DFT results

rev-vdW-DF2//r2SCAN+rVV10 run on amorphous SiO2 with 4.1 OH per nm², reaction O-H* + RuCpEt(CO)2 → O-RuEt(CO)2* + CpH (RuCpEt(CO)2 = dicarbonyl(cyclopentadienyl)(ethyl)ruthenium), 1.45 nm² cell (remark: not checked against measurements; one patch of a glass that a learned potential made; the reference surface relaxed to a lower form; the slab has a lower form) finished: energy change of reaction from isolated reactants to adsorbed products = 0.20 eV, ΔE_rxn (separated reactants → separated products) = 1.02 eV, ΔE_rxn (separated reactants → separated products, surface annealed) = 0.84 eV, desorption energy E_des of the gas-phase product = 0.82 eV
r²SCAN run on cubic elemental rhodium (Fm-3m, No. 225), Au substituting for Rh at an intrinsic stacking fault (ISF) on (111) (remark: this method missed its lab check) finished: Δγ per 1% of sites (dilute random solution estimate) = -0.7 mJ/m²
a collision-limit estimate on PBE0-D3(BJ) run on gas-phase reaction InH3(NMe3) → InH3 + NMe3 (remark: not checked against measurements) finished: log10 of the upper limit to the high-pressure-limit rate constant (s⁻¹) at 200 °C = 7.7, log10 of the upper limit to the high-pressure-limit rate constant (s⁻¹) at 300 °C = 9.3, log10 of the upper limit to the high-pressure-limit rate constant (s⁻¹) at 400 °C = 10.4
r2SCAN+rVV10 run on Si(100)-2×1 surface saturated with H–Si–Si–OH dimers, all oriented the same way within a row, Mg atom (bonded to 10 C, and to O of the surface) of intact adsorbed MgCp2, coverage 0.85 per nm² finished: smallest bond length d(Mg–C) = 2.32 Å, longest Mg–C bond = 2.49 Å, Mg(adsorbate)-O(surface) bond distance = 2.21 Å, vertical offset Δz from the highest non-H atom of the pre-adsorption surface = 1.9 Å
ωB97X-D3(BJ) run on gaseous TeHCl⁺, doublet, cation of: chlorohydridotellurium finished: harmonic frequency 1 of 3 (lowest to highest) = 461 cm⁻¹, harmonic frequency 2 of 3 (lowest to highest) = 715 cm⁻¹, harmonic frequency 3 of 3 (lowest to highest) = 2175 cm⁻¹
transition-state theory on optB88-vdW//r2SCAN+rVV10 run on amorphous Al2O3 with 7.2 OH per nm², reaction O-H* + MoO2Cl2 → O-MoO2Cl* + HCl at a full inhibitor layer of pivalic acid (bound by tBuCOOH + OH* → C5H9O2* + H2O; 3.6 per nm²), 1.11 nm² cell, gas at 10 Pa (remark: not checked against measurements; a higher saddle may lie on the way; from a constrained structure, not a true saddle; one patch of a glass that a learned potential made; the slab has a lower form; the true top may be higher; with estimated vibrations) finished: activation energy for reaction out of the adsorbed state from the Arrhenius equation at 400 °C = 2.72 eV, log10 of the rate constant from the adsorbed state in s⁻¹ at 400 °C = -8.0, log10 of the reactive sticking coefficient at 400 °C = -22.4
HSE06 on r2SCAN+rVV10 geometries run on zinc blende Al0.83Sc0.17N with compensating vacancies on 4.17% of the cation sites and compensating vacancies on 4.17% of the N sites, stress-free, one quasi-random Al38Sc8N46 cell (remark: not checked against measurements) finished: valence-band-edge shift from the wurtzite phase, referenced to the anions = -0.50 eV, conduction-band offset relative to the wurtzite phase, aligned at the anions = -0.43 eV
HSE run on wurtzite gallium mononitride, Ga_N defect, charge -1, spin 1/2, about Cs symmetry, nucleus: Ga with 3 N at 1.97 to 1.98 Å and 1 Ga at 2.20 Å, 2.2 Å from the atom with the most spin finished: C_Q(⁶⁹Ga) = -28.0 MHz, nuclear quadrupole coupling asymmetry η = 0.25, Voronoi spin population of the atom = 0.012 electrons, atomic s spin population ρ_s (PAW sphere) = -0.002 electrons, d-orbital spin population in the atom's PAW sphere = 0.005 electrons
PBE0-D3(BJ)//ωB97X-D3(BJ) run on gas-phase ion-pair formation e⁻ + SiMe(CF3) → Si(CF3)⁺ (rearranged) + CH3⁻ + e⁻ (remark: not checked against measurements) finished: 0 K thermochemical limit for the reaction = 10.05 eV
r2SCAN-D4//ωB97X-D3(BJ) run on gaseous RhF5, name: rhodium pentafluoride (remark: the singlet is spin-contaminated, so the true gap is probably about twice this) finished: singlet–triplet electronic energy gap (E_S − E_T) = 0.23 eV
TASK run on O vacancy in the vicinity of the a-SiO2/a-HfO2 interface, 1.2 Å into the amorphous HfO2 from interface 1 (remark: one site in one model; a metastable level in HSE06; a nearby site is lower; a lower state of another sort isn't counted; a lower structure may be missing; the same calculation in HSE06 missed its lab check) finished: ε(+2/+1) − E_VBM, a-HfO2 = 3.62 eV
HSE run on wurtzite AlN (P63mc), S migration by the interstitial mechanism, path: the lowest for long-range travel, charge 0 (remark: not checked against measurements) finished: lowest eigenvalue of the saddle-point elastic dipole tensor relative to the orientation-averaged ground state (positive for lattice expansion) = -4.6 eV, second-largest eigenvalue of the migration dipole tensor P_sad − ⟨P_gs⟩, ground state averaged over its orientations, positive sign for dilation = -2.5 eV, largest principal value of the saddle-point elastic dipole tensor relative to the orientationally averaged ground-state dipole tensor (positive for lattice expansion) = 10.2 eV
ωB97X-D3(BJ) run on gaseous Rh(EtCp)(C2H4)2⁻, doublet, anion of: (ethylcyclopentadienyl)bis(ethylene)rhodium (remark: the ion is at best metastable) finished: Rh Hirshfeld charge = 0.33 e, Hirshfeld charge on the EtCp ligand = -0.60 e, Hirshfeld charge on each ethylene ligand = -0.36 e, Hirshfeld atomic spin population of rhodium = 0.66, Hirshfeld spin population on the ethylcyclopentadienyl ligand = 0.19, Hirshfeld spin population on each ethylene ligand = 0.08
ωB97M-V without VV10//ωB97X-D3(BJ) run on gaseous AlMe2(NH3), name: amminedimethylaluminium (remark: not checked against measurements) finished: mean static electronic polarisability = 14.2 Å^3
ωB97M-V//ωB97X-D3(BJ) run on dissociation of gas-phase OsO⁺ into Os⁺ and O (remark: not checked against measurements; a ground state's spin is unsure) finished: energy change on dissociation at 0 K = 4.32 eV
LAK run on CsCl-type InLa (Pm-3m, No. 221), r2SCAN structure (remark: the lattice has imaginary phonons at 295 K in one or more functionals) finished: ρ₀λ product (constant mean free path approximation) = 34.6 ×10⁻¹⁶ Ω m²
rev-vdW-DF2 on r2SCAN+rVV10 geometries run on phosphosilicate glass with one P to eight Si (modelled as Si32P4O74), reaction Si-O + HF → Si-F + H-O of one molecule with one Si-O bond, at one 1.62 Å bond picked for a low transition state, with the attacked Si bonded to 4 O, and the leaving O to 2 Si at an angle of 132° to the bond (remark: not checked against measurements; the glass is a bond-switching model) finished: E(pre-reaction complex) − E(empty glass) − E(free molecule) = -0.54 eV
harmonic transition-state theory on r2SCAN+rVV10//rev-vdW-DF2 run on the reaction Cu(acac)2* → Cu(CH3C(O)CHC(CH2)O)(acac)* + H* on Al-terminated θ-CuAl2(001) precovered with 3.8 CH3 per nm², 1.83 nm² cell, acac: acetylacetonate (remark: the same calculation in rev-vdW-DF2 missed its lab check on clean surfaces' barriers; the surface itself rearranges; the search may have missed a lower arrangement of the layer; may be too fast, as any rise to the separated fragments isn't counted) finished: decadic logarithm of the reactive sticking coefficient at 300 °C in the absence of blocking by the layer = 0.0
HSE06 on r2SCAN+rVV10 geometries run on zincblende Zn0.67Mg0.33O with 12.5% Ga and 6.25% charge-compensating vacancies on the cation sublattice, stress-free, one quasi-random Zn23Mg16Ga6O48 cell (remark: not checked against measurements) finished: relative energy (wurtzite phase = 0) = 46.0 meV per formula unit
PBE0-D3(BJ)//ωB97X-D3(BJ) run on gas-phase dissociative ionization e⁻ + GaH(OMe) → Ga(OMe) + H⁺ + 2 e⁻ (remark: not checked against measurements) finished: 0 K thermochemical limit for the reaction = 14.68 eV
PBE0-D3(BJ)/SMD//B3LYP-D4 with 12 explicit outer waters run on aqueous deprotonation HSO3⁻ → SO3²⁻ + H⁺, ligand, in any protonation state: sulfite (remark: the method's mean absolute error on like measurements is 1.6 log units) finished: −log₁₀ K_a (T = 25 °C) = 5.8
CCSD(T)//PBE0-D3(BJ) run on the gas-phase reaction BMe2(OSiH3) → BMe2 + OSiH3 (remark: not checked against measurements) finished: BDE_298 = 628.9 kJ/mol
harmonic transition-state theory on r2SCAN+rVV10//rev-vdW-DF2 run on (CH3)2NNH2* → N(CH3)2* + NH2* on Ir(111) (remark: the same calculation in rev-vdW-DF2 missed its lab check on barriers) finished: log10 of the forward rate constant in s⁻¹ at 200 °C = 10.6, log10 of the forward rate constant in s⁻¹ at 300 °C = 11.0, log10 of the forward rate constant in s⁻¹ at 400 °C = 11.3, log10 of the reverse rate constant in s⁻¹ at 300 °C, per site at unit coverages = 1.9, log10 of the reaction probability per incident gas molecule at 300 °C = 0.0
HSE06 (partly with r2SCAN force constants) + T-matrix and Boltzmann transport run on zinc-blende AlP (F-43m), Sb on Al's site, charge +2, no free-carrier scattering, 1e20 defects/cm³ (remark: the same calculation in r2SCAN missed its lab check on dopants that give free carriers; the defect's scattering is probably a little low) finished: LTC at room temperature with the defect modelled solely by changes in interatomic force constants = 86.6 W m-1 K-1